DFT results

formula & space group & system & method & remark & result \\
\hline
Si dangling bond (back-bonded to one Ge, one O and one Si) with added F near the interface between HfO2/SiO2 and Si0.5Ge0.5(001) strained to the Si lattice & - & distance into Si0.5Ge0.5 from interface 1: 0.6 Å (upper (001) face of Si0.5Ge0.5, SiO2 overlayer) & r2SCAN & one site in one model; the site was built around H, so may be tight; a lower structure may be missing; not checked against measurements & ΔE_rxn for passivation at E_F = (E_C + E_V)/2 of Si0.5Ge0.5 (molecular F2 reservoir, negative = exothermic) -5.30 eV; passivation reaction energy (negative if exothermic) from HF, releasing 1/2 H2 (Fermi level at mid-gap of Si0.5Ge0.5) -2.48 eV \\
amorphous SiO2 surface with an OH density of 4.1 nm⁻² & - & HfCl4 adsorbed on a full inhibitor layer of benzotriazole (bound by benzotriazole + OH* → C6H4N3* + H2O; 2.1 per nm²), less one molecule per cell,, slab cell with a surface area of 1.45 nm² & transition-state theory on optB88-vdW//r²SCAN+rVV10 & not checked against measurements; one patch of a glass that a learned potential made; the reference layer relaxed to a lower form; the slab has a lower form; with estimated vibrations & activation energy for molecular desorption from the Arrhenius equation at 250 °C 1.37 eV; log10 of the molecular desorption rate constant in s⁻¹ at 150 °C 0.8; log10 of the molecular desorption rate constant in s⁻¹ at 250 °C 3.9; log10 of the molecular desorption rate constant in s⁻¹ at 350 °C 6.0 \\
first transition state in the aqueous cleavage of the Ti-N bond of Ti(OH)3-NHTi(OH)3 (a cluster model of the oxidised surface of a nitride of Ti) by F⁻ & - & 3 further explicit waters, etchant at 1 mol/L, a path on which the metal first binds the new group; at this point: Ti-F forms & B3LYP-D4/C-PCM & - & length of the Ti–N bond to the leaving group 2.157 angstrom; magnitude of the imaginary frequency ν‡ 187 cm⁻¹; bond-forming Ti–F distance 2.390 angstrom; angle between the incoming and leaving groups at the reaction center 93 ° \\
one Cr atom on a substrate-free 1T-PtSe2 single layer with an isolated Se vacancy in the upper atomic plane of Se & - & at the site where it settles coming from above & r²SCAN+rVV10 & - & atoms-in-molecules (AIM) charge on Cr 0.97 e; Cr magnetic moment (Hirshfeld) 3.86 μB; total spin moment M_tot 4 μB; minimum Cr–Pt separation 2.49 angstrom \\
amorphous In-Ga-Zn oxide (In:Ga:Zn = 1:3:2) & - & Zn atom (bonded to 4 O at 1.95 to 2.08 Å), defect-free, quenched sample 3 & r²SCAN with semicore states & such values missed their lab check; a learned potential made the glass & ⁶⁷Zn quadrupole coupling constant (C_Q) 9.1 MHz \\
amorphous In-Ga mixed oxide with a molar In-to-Ga ratio of 1:2 & - & Ga atom (neighbours O at 1.86, 1.88 and 1.89 Å; nearest metal Ga at 3.05 Å; 1.75 Å from the defect) with the most spin in its sphere at an O vacancy (charge +1; the missing O was bonded to 1 In and 2 Ga; nearest metals Ga at 1.8 Å, Ga at 1.9 Å, In at 2.0 Å, Ga at 3.0 Å and Ga at 3.3 Å) & HSE06 on r²SCAN geometries & a learned potential made the glass; this form is never the stable one in HSE06 & s contribution to the local spin moment in the PAW sphere 0.100 electrons; on-site p spin magnetisation within the PAW radius 0.085 electrons; n_d↑ − n_d↓ in the atom's PAW sphere 0.011 electrons \\
Ge-H cleavage reaction between the HF2⁻ anion and SiGe in aqueous media (cluster model: Ge(SiH3)F2-H) & - & associative pathway, 3 additional explicit waters, etchant concentration 1 mol/L & PBE0-D3(BJ)/SMD//B3LYP-D4 & this method missed its lab check; no saddle was found, so a constrained structure stands in for it & activation free energy from the separated reactants to the first transition state (Ge–F bond formation) at 25 °C 20.1 kJ/mol \\
the gas-phase ion-pair formation e⁻ + Si(NMe2)(OMe)3 → Si(OMe)3⁺ + NMe2⁻ + e⁻ & - & - & B2GP-PLYP-D3(BJ)//ωB97X-D3(BJ) & not checked against measurements & thermodynamic threshold energy at 0 K 9.87 eV \\
AlSrSi & P-6m2 & - & PBEsol + Boltzmann transport with electron-phonon scattering & the same calculation in r2SCAN missed its lab check & electron-phonon resistivity at 295 K along [100] 36.7 μΩ-cm; ρ_c(295 K), phonon-limited 101 μΩ-cm; phonon-limited resistivity 3/Tr(σ) at 295 K 46.6 μΩ-cm; phonon-limited electron mean free path at 295 K, calculated as ρλ divided by the phonon-limited resistivity 3.78 nm \\
reactant complex of the gas-phase reaction Ru(C2H5)Cp(CO)2 + HOSiH2OSiH2OH → Ru(OSiH2OSiH2OH)Cp(CO)2 + C2H6 & - & singlet; second reactant: a molecular model of a pair of neighbouring silanols; surface modeled: silica & PW6B95-D3(BJ)//ωB97X-D3(BJ) & not checked against measurements & enthalpy relative to the separated reactants at 298 K -28.1 kJ/mol \\
aqueous cleavage of the As-O bond of As(OH)2-OAs(OH)2 (a cluster model of the native oxide of a III-V compound of As) by HF & - & etchant conc. 1 M, 3 added explicit waters, 2nd alternate to the lowest path located, associative type & r²SCAN-D4/SMD//B3LYP-D4 & this method missed its lab check & Δ‡G at 25 °C (greatest increase from the reactants or any preceding local minimum) 61.3 kJ/mol \\
ionizing electron collision that splits a free ReI molecule to give I + Re⁺ + 2e & - & - & PBE0-D3(BJ)//ωB97X-D3(BJ) & not checked against measurements; includes a large, rough spin-orbit shift; a ground state's spin is unsure & thermodynamic threshold energy at 0 K 9.81 eV \\
the gas-phase dissociative ionization e⁻ + Y(OMe)2 → Y(OMe) + OCH3⁺ (rearranged) + 2 e⁻ & - & - & ωB97M-V//ωB97X-D3(BJ) & not checked against measurements & thermodynamic threshold energy at 0 K 11.44 eV \\
breakdown of CoH(PF3)2 already adsorbed on Al/Co-terminated CoAl(110) into CoH(PF3)* and PF3* & - & - & harmonic transition-state theory on RPBE//rev-vdW-DF2 & a ligand is bound by another atom than usual; the program warned about an electronic state; no saddle, as the path falls straight to the products & log10 k_b (s⁻¹ per site, unit coverages) at 300 °C 8.6 \\
alpha-Al2O3 & R-3c & N migration by the interstitial mechanism, path: the lowest for long-range travel, charge -3 & r2SCAN & not checked against measurements & diffusion energy barrier 2.50 eV; migration volume (positive if pressure raises the barrier) 1.8 Å^3; rate of change of the diffusion barrier with equibiaxial tensile strain in the (001) plane 0 meV/%; minimum strain derivative of the migration barrier over orientations, uniaxial stress along [100] (tensile strain positive) -65 meV/%; max. dE_m/dε over orientations (uniaxial stress ∥ [100], tensile ε > 0) 99 meV/% \\
fourth intermediate in the aqueous cleavage of the Si-N bond of Si(NH2)2F-NHSiH3 (a cluster model of silicon nitride) by water & - & 2 further explicit waters, in pure water, associative path; at this point: adduct & B3LYP-D4/C-PCM & - & length of the Si–N bond to the leaving group 2.023 angstrom; length of the new Si-O bond 1.595 angstrom; angle between the newly bound group and the leaving group at the reaction center 92 ° \\
bare W(110) & - & reaction Zr(NMe2)4 → C8H23N4Zr* + H* (by C-H scission; Zr(NMe2)4 = tetrakis(dimethylamido)zirconium) at a full inhibitor layer of (dimethylamino)trimethylsilane (bound by SiMe3(NMe2) → SiC5H14N* + ½ H2; 2.0 per nm²), 1.48 nm² cell & optB88-vdW//r²SCAN+rVV10 & not checked against measurements; a product has no bond to the surface, and might desorb; the inhibitors move aside, over an unknown barrier & reaction energy from the separated reactants to the adsorbed products -0.01 eV \\
Ru3ScC & Pm-3m & r2SCAN-relaxed structure & HSE06 & - & average Fermi velocity 6.58 ×10⁵ m/s \\
the reaction cyclo[CCHCHCHCH]* → cyclo[CCCHCHCH]* + H* on Si-terminated Mo3Si(110) & - & - & harmonic transition-state theory on rev-vdW-DF2 & this method missed its lab check on barriers & log₁₀ of the forward rate constant k_f (s⁻¹) at 200 °C 3.8; log₁₀ of the forward rate constant k_f (s⁻¹) at 300 °C 5.5; log₁₀ of the forward rate constant k_f (s⁻¹) at 400 °C 6.7; log10 k_b (s⁻¹ per site, unit coverages) at 300 °C 8.6 \\
bare C54-phase TiSi2(001) & - & tricarbonyl(trimethylenemethane)ruthenium adsorbed on a full inhibitor layer of acetylacetone (enol) (bound by Hacac → C5H7O2* + H*; 2.6 per nm²), less one molecule per cell,, slab cell with a surface area of 1.57 nm² & optB88-vdW//r²SCAN+rVV10 & not checked against measurements; the slab has a lower form & energy change on adsorption of the intact molecule (negative if bound) -1.51 eV \\
clean (0001) facet of Ru & - & NH3 adsorbed on a full inhibitor layer of bis(dimethylamino)dimethylsilane (bound by SiMe2(NMe2)2 → SiC6H17N2* + ½ H2; 1.9 per nm²), slab cell with a surface area of 1.57 nm² & transition-state theory on r²SCAN+rVV10 & this method missed its lab check on layers' densities and losses; the reference surface relaxed to a lower form & activation energy for molecular desorption from the Arrhenius equation at 250 °C 0.43 eV; lg(A/s⁻¹) for desorption of the undissociated molecule, T = 250 °C 16.3; log10 of the molecular desorption rate constant in s⁻¹ at 150 °C 11.2; log10 of the molecular desorption rate constant in s⁻¹ at 250 °C 12.2; log10 of the molecular desorption rate constant in s⁻¹ at 350 °C 12.8 \\
amorphous InGaZnO4 & - & O atom (bonded to 1 In, 1 Ga and 1 Zn; 3.51 Å from the defect) at an O vacancy holding one H (charge -1; as H on metal; the missing O was bonded to 3 In; nearest metals In at 1.9 Å, In at 2.0 Å, In at 2.2 Å, Zn at 3.0 Å and In at 3.1 Å) & r2SCAN & such values missed their lab check; a learned potential made the glass; it may ionize in a larger cell; metals trap two of the electrons, and in HSE06 such forms are almost never as stable as charge +1 & ¹⁷O quadrupolar coupling constant C_Q 4.53 MHz; η (EFG) 0.84 \\
the gas-phase dissociative ionization e⁻ + Sc(SiH3)Cl2 → ScCl2 + SiH3⁺ + 2 e⁻ & - & - & ωB97M-V//ωB97X-D3(BJ) & not checked against measurements; unsure, as CCSD(T) disagrees & thermodynamic threshold energy at 0 K 10.33 eV \\
amorphous HfO2 surface with an OH density of 6.7 nm⁻² & - & reaction O-H* + Ru(tmm)(CO)3 → O-Ru(CO)3(tmm·H)* (Ru(tmm)(CO)3 = tricarbonyl(trimethylenemethane)ruthenium) at a full inhibitor layer of 3-hexyne (bound by hexyne + H* → C6H11*; 2.5 per nm²), 1.19 nm² surface unit cell, gas-phase pressure of 10 Pa & transition-state theory on HSE06-D3(BJ)//r²SCAN+rVV10 & not checked against measurements; one patch of a glass that a learned potential made; with estimated vibrations & Arrhenius E_a of the reaction from the adsorbed state at 250 °C 2.86 eV; decadic logarithm of the rate coefficient in s⁻¹ for reaction out of the adsorbed state at 250 °C -15.7; log10 of the reverse rate constant in s⁻¹ at 250 °C 0.6; log10 of the forward rate per site in s⁻¹ at 250 °C, ignoring the reverse reaction -24.4 \\
GaP & - & Cu_Ga defect, chemical potentials referenced to the elemental phases & r²SCAN with HSE06 band edges & not checked against measurements & formation energy with the Fermi level at midgap 1.50 eV; stable charge state q at midgap E_F -2 e \\
[InF(H2O)5]²⁺(aq) ⇌ [InF(OH)(H2O)4]⁺(aq) + H⁺(aq) & - & - & ωB97M-V/SMD//B3LYP-D4 with 12 explicit outer waters plus a DLPNO-CCSD(T) correction found without them & the same calculation in ωB97M-V/SMD missed its lab check; the method's mean absolute error on like measurements is 1.9 log units & acid dissociation constant (pKa) at 25 °C 3.9 \\
gas-phase reaction CH3CH2OH → C2H4 + H2O & - & - & ωB97M-V//PBE0-D3(BJ) & this method missed its lab check on main-group barriers & activation enthalpy of an individual reaction step at 298 K 268.1 kJ/mol \\
the reaction SiIN(CH3)2* → N(CH3)2* + SiI* on Si-terminated hexagonal MoSi2(10-11) & - & - & RPBE//rev-vdW-DF2 & - & activation barrier relative to the adsorbed reactant 0.36 eV \\
Si2N2O & Cmc21 & vacancy of O next to a vacancy of O, charge -1, spin 1/2, about Cs symmetry, nucleus: Si with 1 O at 1.64 Å and 3 N at 1.72 to 1.74 Å, 3.07 Å from the atom with the most spin, mean of 2 alike & PBEsol on HSE06 geometries & the isotropic part lacks core polarization & isotropic hyperfine constant a(²⁹Si) -18.7 MHz; anisotropic part b of the silicon-29 hyperfine interaction (where A∥ = a + 2b) -0.67 MHz \\
Cu(110) surface carrying 8.4 adsorbed fluorine atoms per nm², with no termination before adsorption & - & reaction HF(g) → F(surface) + 1/2 H2(g), A = 0.72 nm² per surface cell & r²SCAN+rVV10 & this method missed its lab check & average reaction energy from zero to this coverage -0.45 eV \\
gas-phase OsOCl3 fragmenting into OsOCl2 and atomic chlorine & - & - & B2GP-PLYP-D3(BJ)//ωB97X-D3(BJ) & not checked against measurements & ΔE_diss(0 K) 2.54 eV \\
(100) germanium with a 2×1 dimer reconstruction and every dimer atom singly Cl-terminated & - & etch step (*Ge)2(*GeCl)GeCl + H2O(g) → (*Ge)2(*GeCl)Ge(OH) + HCl(g) (H2O replacing Cl), 1.28 nm² slab model & HSE06-D3(BJ)//r²SCAN+rVV10 with a CCSD(T) cluster correction & not checked against measurements & energy of adsorption before reaction (negative = favourable) -0.49 eV; reaction energy from separated reactants to separated products 0.56 eV; energy of the adsorbed products relative to the separated reactants 0.38 eV; desorption energy of the gas-phase product 0.18 eV \\